## NH₂ on an amorphous SiO₂ surface with an Si-CH₃ density of 4.1 nm⁻², 0.69 intact molecules per nm²
r²SCAN+rVV10 results
remark: one small patch, and a learned potential made the glass
deformation energy of the surface: 0.01 eV
adsorbate deformation energy: 0.01 eV
interaction energy between the deformed adsorbate and the deformed surface: -0.38 eV
nonlocal dispersion component of E_ads: -0.14 eV
change in zero-point vibrational energy on adsorption: 0.05 eV
highest harmonic wavenumber of the adsorbate: 3447 1/cm